1. O4Sn3Zn (Amm2), two-dimensional structure, 2 layers thick: HSE06@PBE (remark: doubtful) IP 5.36 eV